Within dielectric-dependent range-separated hybrid r2SCAN, Ni adatom, S side, on free-standing monolayer Janus 2H-MoSSe (remark: such values missed their lab check) is found to have a trap level Et − Ev (+/0) of 0.75 eV, a trap depth Ec − Et (+/0) of 1.84 eV and an absolute (+1/0) transition level (vacuum level = 0) of -5.58 eV.
Interstitial Ta in Al7BN8 in Cm (an ordered alloy) was studied in r2SCAN with HSE06 band edges (remark: a lower state may be missing; spin-orbit coupling matters here, and is left out; less sure for a partly filled d or f shell; a charge may not be stable; the carriers may be the host's own; the host's gap may be too narrow), where its trap level Et − Ev (-/2-) equals 5.07 eV and its trap depth Ec − Et (-/2-) equals 0.01 eV.
Within DD-RSH-CAM, B at an interstitial site (B_i) in rhombohedral bismuth(III) selenide in R-3m (remark: a lower state may be missing; spin-orbit coupling matters here, and is left out; this method missed its lab check) is found to have a trap level Et − Ev (3+/+) of 0.72 eV and a trap depth Ec − Et (3+/+) of 0.03 eV.
an added Ru atom in a-SiCN:H (H content 21 at.%) (averaged over the lowest-energy site in each cell) was studied in PBEsol on r2SCAN geometries (remark: not checked against measurements; the glass is a bond-switching model; charge or spin leaves the guest in some cells; an electronic state is unsure; the guest binds to a flaw of the glass in some cells; this method may prefer other sites), where its trap level Et − Ev (+/0) equals 0.35 eV.
Mo at an interstitial site (Mo_i) in BiSbTe3 in P2/m (ordered alloy) was studied in hybrid DFT (HSE06) (remark: an unsure finite-size correction; a lower state may be missing; spin-orbit coupling matters here, and is left out; less sure for a partly filled d or f shell; this method missed its lab check), where its trap level Et − Ev (3+/+) equals 0.52 eV, its trap depth Ec − Et (3+/+) equals 0.12 eV, its trap level Et − Ev (+/0) equals 0.61 eV and its trap depth Ec − Et (+/0) equals 0.02 eV.
Within dielectric-dependent range-separated hybrid r2SCAN, Hf_Mo + H adatom pair in a suspended 2H-MoTe2 monolayer (remark: the same atoms are lower as another defect; such values missed their lab check) is found to have a trap level Et − Ev (0/-) of 0.81 eV, a trap depth Ec − Et (0/-) of 1.10 eV and an absolute (0/-1) transition level (vacuum level = 0) of -4.59 eV.
A substitutional Cl impurity at the O site (Cl_O) in baddeleyite (zirconium dioxide) (O site type: 3 × Zr at mean 2.09 Å, spin polarization 0 μB at q = +3 and 1 μB at q = +2, metastable minimum used for q = +2) was studied in HISS (remark: it has rearranged away from the named sites; the same atoms are lower as another defect; one charge is never the lowest (negative U); this method missed its lab check), where its trap level Et − Ev (3+/2+) equals 1.17 eV and its trap depth Ec − Et (3+/2+) equals 4.97 eV.
Within HISS, a substitutional Ni impurity at the B site (Ni_B) in cubic boron arsenide in F-43m (total spin moment of 3 μB in the 0 charge state and 2 μB in the -1 charge state) (remark: this method missed its lab check) is found to have a trap level Et − Ev (0/-) of 0.58 eV and a trap depth Ec − Et (0/-) of 1.57 eV.
Within DFT (r2SCAN), a Ti monovacancy (V_Ti) in tetragonal STO (total spin moment of 1 μB in the -3 charge state and 0 μB in the -4 charge state) (remark: one charge is never the lowest (negative U); one charge would lose its carrier to a band; depends on the cell's size; the host itself traps this carrier about as well; may include a distortion of the host itself; this method missed its lab check) is found to have a trap level Et − Ev (3-/4-) of -0.04 eV and a trap depth Ec − Et (3-/4-) of 2.34 eV.
Within r2SCAN+rVV10, Bi_Mo defect in a free-standing 2H-MoSe2 monolayer (remark: such values missed their lab check) is found to have a trap level Et − Ev (-/2-) of 1.92 eV, a trap depth Ec − Et (-/2-) of -0.35 eV and an absolute (-1/-2) transition level (vacuum level = 0) of -3.66 eV.
Within DFT (r2SCAN), an extra Ir atom in amorphous SiOₓ with x = 1.5 (mean over cells' lowest sites) (remark: not checked against measurements; the glass is a bond-switching model; inside a band) is found to have a trap level Et − Ev (3+/2+) of -1.04 eV and a trap level Et − Ev (2+/+) of -0.74 eV.
Within DD-RSH-CAM, P on Mg's site in Mg3CdTe4 in P-43m (an ordered alloy) (remark: spin-orbit coupling matters here, and is left out; a charge may not be stable) is found to have a trap level Et − Ev (3+/2+) of 0.21 eV, a trap depth Ec − Et (3+/2+) of 3.14 eV, a trap level Et − Ev (2-/3-) of 3.13 eV and a trap depth Ec − Et (2-/3-) of 0.22 eV.